## GeSi2N4 (Cc), -2.25% biaxial strain in the (001) plane
PET-OMat-S (machine-learned potential) results
E_strained − E_unstrained: 16.50 meV atom⁻¹
⟨σ∥⟩ (tension positive): -11.67 GPa

## PdNiSi2 (Pmn21)
DFT (PBEsol) results
V/N: 13.3 Å3/atom

## Ge₂SbV (#156)
rev-vdW-DF2 results
formation enthalpy: 0.30 eV atom⁻¹

## CsCl-type HfRu
SCAN results
elastic modulus C44: 92.89 GPa
νH: 0.279
longitudinal sound speed in the polycrystalline material: 5.098 km s⁻¹
speed of sound (shear waves, polycrystal): 2.825 km s⁻¹
Debye temperature derived from elastic moduli: 368.6 K

## N₈Si₃Zr₃ (#146), biaxially strained by +2.4% in the (0001) plane
PET-OMat-S (machine-learned potential) results
E_strained − E_unstrained: 10.67 meV atom⁻¹
⟨σ∥⟩ (tension positive): 5.818 GPa

## Ge₂S₅Sc₂, two-dimensional structure
WC results
electron affinity χ: 5.14 eV

## Ba₂TiZrO₆ (barium titanium zirconium oxide) (#225)
MACE-MPA-0+D3(BJ) (machine-learned potential) results
Hill-averaged shear modulus GH: 94.20 GPa
polycrystalline Young's modulus (Hill): 236.3 GPa
elastic modulus C11: 285.8 GPa
elastic modulus C12: 97.67 GPa
elastic modulus C44: 94.28 GPa

## Sc₂Ga₂Al₃N₇ (scandium gallium aluminum nitride) (#8)
DFT (PBEsol) results
calculated direct band gap: 2.428 eV

## CHf₄N₂ (#67), biaxially strained by +1.6% in the (001) plane
DFT (PBE) results
DOS within ~0.4 eV of EF: 0.450 states/eV per atom

## In₅GaAs₆ (indium gallium arsenide) (#115), at 1 GPa
DFT-LDA results
V/N: 26.0 Å3/atom

## Zn₂CdTe₃ (zinc cadmium telluride) (#36)
DFT (PBE) results
remark: without LO-TO splitting
highest phonon wavenumber at q = 0 (without LO–TO splitting): 170 1/cm

## ordered Ge₀.₁₂₅Si₀.₈₇₅C (#156)
DFT (PBE) results
density: 3.543 g cm⁻³
mean nearest-neighbour (NN) spacing: 1.901 angstrom
unit-cell parameter a: 3.114 angstrom
c: 20.39 angstrom
mean bond length between the Ge site and its 4 nearest neighbours: 1.953 angstrom